Computed values

At the r²SCAN+rVV10//rev-vdW-DF2 level, atomic H adsorbed on Co/Si-terminated CoSi(100) precovered with 14.1 Si per nm² (1.56 nm² cell) (remark: the same calculation in rev-vdW-DF2 missed its lab check on clean surfaces; the slab's lower magnetic state isn't used; the clean surface's cell may differ in width) shows a coverage-induced change in adsorption energy from the clean surface (positive if weaker) of -0.20 eV. According to transition-state theory on r²SCAN+rVV10, one HF molecule in a-C:H with a hydrogen content of 36 at.% (simulation cell C₉₆H₅₄) (site: one cell's bottleneck, ring: 17 C, center to nearest atom of undisturbed glass: 1.6 Å, shortest contact: F–H 1.91 Å) (remark: not checked against measurements; the glass is a bond-switching model; may hold only below about 10^2 Pa; uncertain by an order of magnitude or more; a real film may be far more permeable) has a common logarithm of that cell's permeation coefficient in mol/(m s Pa) for a dilute gas at 25 °C of -26.4. According to rev-vdW-DF2//r²SCAN+rVV10, the reaction PH3(g) → PH2* + H* (dissociative adsorption; PH2 goes to the Si atom and H to the Ga atom) at the two atoms of one dimer (bare Si and bare Ga) on clean silicon (001) surface with a 2×1 reconstruction (periodic surface cell, 2.36 nm²) (remark: not checked against measurements; the adsorbed state is at another site) has an adsorption energy of the reactant before it reacts (negative values mean binding) of -1.05 eV. At the ωB97X-D3(BJ) level, the product complex of the gas-phase reaction NH3 + Si(OCH3)(OSiH3)3 → Si(OH)(OSiH3)3 + CH3NH2 (singlet; second reactant: a molecular model of a methoxy group; surface modeled: silica) shows a C–N distance (bond formed in the reaction) of 1.47 angstrom and a Mayer bond order (MBO) of the C–N bond created during the reaction of 1.02. According to r²SCAN+rVV10, initially bare Si0.5Ge0.5(100), with buckled dimers (p(2×2)), after adsorbing 3.3 Br per nm² (1.23 nm^2 surface supercell) (remark: from a provisional projection; one random arrangement of the alloy) has an average ICOHP per intact back bond to Ge or Si prior to modification, for surface Si subsequently coordinated by 1 added Br of -5.56 eV and a mean back-bond ICOHP after the modification step for surface silicon bearing 1 added Br (intact bonds to germanium and silicon only) of -5.07 eV. At the harmonic transition-state theory on optB88-vdW//rev-vdW-DF2 level, Al(CH₃)₃Cl(ads) → Al(CH₃)₃(ads) + Cl(ads) on Al-terminated θ-phase CuAl₂(001) (remark: the same calculation in rev-vdW-DF2 missed its lab check on barriers; no saddle, as the path falls straight to the products) shows a log10 k_fwd (s⁻¹) at 200 °C of 7.4, a log10 k_fwd (s⁻¹) at 300 °C of 7.9, a log10 k_fwd (s⁻¹) at 400 °C of 8.3 and a log10 of the reverse reaction rate per site in s⁻¹ at unit coverages and 300 °C of 6.4. At the scalar-relativistic MP2 level, the nitrogen–gold neutral-atom pair in isolation (lowest potential curve found, separated-atom asymptote set to zero) (remark: not checked against measurements) shows a pair interaction energy at an interatomic distance of 1.1 Å of 30.49 eV, a pair interaction energy at an interatomic distance of 1.2 Å of 16.89 eV, a pair interaction energy at an interatomic distance of 1.3 Å of 8.616 eV, a pair interaction energy at an interatomic distance of 1.4 Å of 3.727 eV, a pair interaction energy at an interatomic distance of 1.5 Å of 0.981 eV and a pair interaction energy at an interatomic distance of 1.6 Å of -0.452 eV. According to RPBE//PBE0-D3(BJ), the gas-phase reaction CH3CH(CH3)NCH2 → CH3CHCH2 + CH2NH (remark: not checked against measurements) has a 298 K enthalpy of reaction of 62.7 kJ/mol. At the ωB97M-V//ωB97X-D3(BJ) level, the gas-phase dissociation SiMe(OEt)3 → Si(OEt)3 + CH3 (remark: not checked against measurements) shows a dissociation energy at 0 K of 4.24 eV. At the optB88-vdW//rev-vdW-DF2 level, SiHCl₃* → SiHCl₂* + Cl* on Mo(111) (remark: not checked against measurements) shows a reaction energy at infinite separation of the adsorbed species of -2.82 eV. At the r²SCAN level, the 96 O atoms in a-InGaZnO (In:Ga:Zn = 5:1:3) (no defects, quench #3) (remark: such values missed their lab check; a learned potential made the glass) shows a ¹⁷O C_Q magnitude averaged over all sites of 2.91 MHz, an average absolute nuclear quadrupole coupling constant (C_Q) of ¹⁷O for the 31 sites with 3-fold metal coordination of 4.29 MHz and an average absolute nuclear quadrupole coupling constant (C_Q) of ¹⁷O for the 65 sites with 4-fold metal coordination of 2.26 MHz. According to r²SCAN+rVV10, parallel bilayer GaSe sliding from the AbbA BccB to the AbbA CaaC configuration (atomic planes listed from the bottom, A/B/C for anions and a/b/c for cations) (remark: not checked against measurements; the shear stress is rough) has a maximum interfacial shear stress between the sliding layers of 266 MPa. At the r²SCAN + T-matrix and Boltzmann transport level, As on Sn's site in rutile SnO2 (space group P42/mnm) (charge +1, no free-carrier scattering, 1e20 defects/cm³) (remark: this method missed its lab check on dopants that give free carriers) shows a mean phonon-defect scattering rate at 1.5 THz (mass perturbation only) of 0.11 ns⁻¹, a mean phonon-defect scattering rate at 2 THz (mass perturbation only) of 0.38 ns⁻¹, a mean phonon-defect scattering rate at 3 THz (mass perturbation only) of 2.7 ns⁻¹, a mean phonon-defect scattering rate at 4 THz (mass perturbation only) of 15 ns⁻¹, a mean phonon-defect scattering rate at 6 THz (mass perturbation only) of 26 ns⁻¹ and a mean phonon-defect scattering rate at 8 THz (mass perturbation only) of 19 ns⁻¹. According to PW6B95-D3(BJ)//ωB97X-D3(BJ), the gas-phase reaction Al(CH3)3 + Si(OCH3)(OSiH3)3 → Al(OSi(OSiH3)3)(CH3)2 + C2H6 (second reactant: a molecular model of a methoxy group; surface modeled: silica) (remark: not checked against measurements) has an enthalpy barrier at 298 K with respect to the free reactants on the singlet potential energy surface of 149.4 kJ/mol. According to ωB97M-V/C-PCM//B3LYP-D4, the aqueous oxidation of the Si-H bond of Si(OSiH3)2(SiH3)-H (a cluster model of silicon's native oxide) by H2O2 (stepwise oxidative pathway, 1 M etchant, 3 added explicit waters) (remark: this method missed its lab check) has an effective activation Gibbs energy at 25 °C (maximum rise above the lowest preceding minimum, reactants included) of 122.3 kJ/mol and a log₁₀(k_TST/s⁻¹) per bond (25 °C, [etchant] = 1 M) of -8.6. At the optB88-vdW//rev-vdW-DF2 level, the reaction SiCl* → Cl* + Si* on Si-terminated NiSi2(111) (remark: not checked against measurements) shows a reaction energy at infinite separation of the adsorbed species of -0.59 eV. At the vdW-DF2 level, CF₃ adsorbed on the clean Si-Co-Si-terminated CoSi₂(111) surface (undissociated, 0.91 molecules/nm²) (remark: at best metastable, as a reacted form is lower in r2SCAN+rVV10) shows a minimum C-Si distance between adsorbate C and surface Si of 1.99 angstrom. At the ωB97M-V/SMD//B3LYP-D4 level, the aqueous reaction Si(OH)2(OSiH3)(CH(CH3)2) + HF → SiF(OH)2(CH(CH3)2) + SiH3(OH) (pure water as a continuum only, non-dissociated solutes at 1 mol/L) (remark: checked against only a few measurements; the continuum hydrates HF too weakly) shows a reaction free energy at 25 °C of -31.7 kJ/mol and a reaction energy (electronic, no ZPE or thermal corrections) of -26.2 kJ/mol. At the HSE06 level, the point defect Sb_In in InP (indium phosphide) (uncharged) (remark: from a small supercell, whose images affect the defect strongly) shows a Sb–P distance to the 4 nearest P neighbors of 2.68 angstrom. According to ωB97M-V/SMD//B3LYP-D4, the wet-etch step in which aqueous OH⁻ breaks the Y-O bond of the Y₂O₃ cluster model Y(OH)F(H₂O)-OY(OH)₂(H₂O) (with 3 extra water molecules treated explicitly, 1 mol L⁻¹ etchant, via hydrolysis) (remark: this method missed its lab check; includes the metal's uptake of water; the metal may hold too few waters; forms with a further bridge, which can be much lower, were left out) has a reactant-complex free energy at 25 °C, referenced to the free reactants of -89.5 kJ/mol, a Gibbs energy of activation Δ‡G from separated reactants (yttrium–oxygen bond cleavage, T = 25 °C) of -47.5 kJ/mol and a Gibbs free energy of the product complex relative to the separated reactants at 25 °C of -49.0 kJ/mol. At the HSE06-D3(BJ)//r²SCAN+rVV10 level, the etch step (*Si)2(*SiCl)Si• + IF5(g) → (*Si)2(*SiCl)SiF + IF4(g) (the dangling bond taking F from IF5) on Cl-terminated Si(100)-(2×1), one Cl per dimer atom (1.18 nm^2 surface supercell) (remark: this method missed its lab check on barriers; its electronic state is in doubt; semilocal DFT tends to lower or remove radicals' barriers) shows a reverse activation barrier relative to the adsorbed products of 1.96 eV and an overall activation barrier including product desorption (maximum energy increase from any state to a subsequent one) of 0.35 eV. At the transition-state theory on HSE06-D3(BJ)//r²SCAN+rVV10 level, the reaction OH* + APTES → C9H22NO3Si* + H2O (APTES = (3-aminopropyl)triethoxysilane) on OH-terminated amorphous Al₂O₃ (7.2 OH nm⁻²) (in-plane cell area 1.11 nm², pressure of the gas 10 Pa) (remark: r2SCAN+rVV10 missed its lab check on sticking probabilities; a lower path may exist; crowded by its periodic images; one patch of a glass that a learned potential made; the slab has a lower form; with estimated vibrations) shows a log10 of the net rate per site in s⁻¹ at 150 °C, ignoring competing reactions of -6.1, a log10 of the net rate per site in s⁻¹ at 250 °C, ignoring competing reactions of -2.6, a log10 of the net rate per site in s⁻¹ at 350 °C, ignoring competing reactions of -0.4 and a log10 of the net rate per site in s⁻¹ at 450 °C, ignoring competing reactions of -0.4. According to HSE06, the point defect Zn_Ga in beta-gallium oxide (most stable geometry for each charge state) (remark: the supercell may bias an open shell's anisotropy; not checked against measurements) has a thermodynamic transition level ε(+1/0) relative to the valence band maximum at a hydrostatic volumetric strain of -1.5% of 0.652 eV, a thermodynamic transition level ε(+1/0) relative to the valence band maximum at a hydrostatic volumetric strain of +1.5% of 0.731 eV, an ε(+1/0) − E_VBM at -2% biaxial (001) strain of 0.505 eV, a CTL (+1/0) referenced to the valence band edge at -1% strain, uniaxial loading along [100] of 0.605 eV and a CTL (+1/0) referenced to the valence band edge at +1% strain, uniaxial loading along [100] of 0.781 eV. At the PBE0-D3(BJ) level, the gas-phase reaction Si(nBu)F3 → SiHF3 + C4H8 (C4H8: 1-butene) shows an absolute wavenumber of the transition state's imaginary normal mode of 503 cm⁻¹, a breaking C-H bond length in the transition state of 1.873 angstrom, a breaking Si-C bond length in the transition state of 2.083 angstrom and a Si-H distance of the forming bond at the TS of 1.557 angstrom. At the optB88-vdW//rev-vdW-DF2 level, HMe-amd adsorbed on Rh(111) (HMe-amd: N,N'-dimethylacetamidine) (remark: the same calculation in rev-vdW-DF2 missed its lab check on binding energies) shows a harmonic free energy of adsorption at 10 Pa and 200 °C of -0.47 eV, a harmonic free energy of adsorption at 10 Pa and 300 °C of -0.14 eV and a harmonic free energy of adsorption at 10 Pa and 400 °C of 0.18 eV. According to HSE06, the point defect Crᵢ in β-silicon nitride (remark: a lower state may be missing; this method missed its lab check) has a highest stable defect charge state of 2 e and a lower limit of the stable charge states of -3 e. At the harmonic transition-state theory on r²SCAN+rVV10//rev-vdW-DF2 level, the reaction cyclo[C(C(C)(CH3))CCC(CH2)CHCH]* → cyclo[C(C(C)(CH3))CCC(CH)CHCH]* + H* on Ru(0001) (remark: the same calculation in rev-vdW-DF2 missed its lab check on barriers) shows a log10 k_fwd (s⁻¹) at 200 °C of 5.2, a log10 k_fwd (s⁻¹) at 300 °C of 6.6, a log10 k_fwd (s⁻¹) at 400 °C of 7.6 and a log10 of the reverse reaction rate per site in s⁻¹ at unit coverages and 300 °C of 8.7. At the HISS level, an O vacancy with added F near the interface of SiO2 on Si0.75Ge0.25(001) strained to Si (distance from interface 1 into the amorphous SiO₂: 1.8 Å) (remark: one site in one model; its depth differs with its charge; the same calculation in HSE06 missed its lab check) shows an Et − Ev (+1/0), Si₀.₇₅Ge₀.₂₅ of 0.71 eV. At the r²SCAN level, the point defect Hᵢ in hexagonal boron nitride (at the measured lattice, charge +1, C3v symmetry, atom: the defect's H, with 1 N as neighbours) shows a highest local vibrational mode (LVM) frequency with only this atom allowed to move of 3081 cm⁻¹, a single-atom vibrational frequency along the axis of intermediate stiffness with all other atoms frozen of 995 cm⁻¹ and an Einstein wavenumber along the softest principal axis (all other atoms fixed) of 992 cm⁻¹. At the r²SCAN on HSE06 geometries level, the (B_Ga–Nᵢ) defect complex in GaN (gallium nitride) (charge +2, spin 1/2, about Cs symmetry, nucleus: Ga with 4 N at 1.91 to 2.00 Å, 2.78 Å from the atom with the most spin, mean of 4 alike) (remark: the isotropic part lacks core polarization; in a test radical the isotropic part was over 25% off the all-electron value) shows a ⁶⁹Ga isotropic hyperfine coupling of 107 MHz and a ⁶⁹Ga anisotropic hyperfine parameter b (A∥ = a + 2b) of 12.4 MHz. At the LDA on r²SCAN+rVV10 geometries level, V_O at the 180° (100) DW in polar o-phase HfO₂ (Pca2_1) (defect of charge 0 at the 4-coordinated O site (0.25, 0.25, 0.25) in paraelectric parent coordinates, one per 51 Å² of wall, tetragonal pattern unreversed, polar layers unshifted, oxygen staying within its cation tetrahedron as the wall advances) (remark: not checked against measurements; the fixed cell favours places midway through a step; depends on the cell's width) shows an Eb (wall step through the defect, easier direction) of 0.270 eV, an energy barrier for the domain wall to step through the defect in the harder direction of 0.309 eV, a ΔE_barrier for the DW to pass the defect, overall, easier direction of 0.370 eV and an overall activation energy for the domain wall to cross the defect, harder direction of 0.413 eV. According to LAK on r²SCAN geometries, an H atom (of a hydroxyl; nearest O at 0.978 and 1.82 Å; its O has Zn at 1.97 Å (which has 5 O), In at 2.14 Å (6 O)) at interstitial H (charge -1; as a hydroxyl; nearest metals Zn at 2.5 Å, In at 2.7 Å, In at 2.9 Å, Zn at 3.0 Å and In at 3.4 Å) in low-density non-crystalline InGaZnO₄ (mass density 5.24 g/cm³) (remark: such values missed their lab check, which had only other elements; a learned potential made the glass; the structure isn't a minimum in HSE06; it may ionize in a larger cell; metals trap two of the electrons, and in HSE06 such forms are almost never as stable as charge +1) has a NQCC C_Q for ²H of 0.252 MHz and a quadrupolar asymmetry parameter ηQ of 0.09.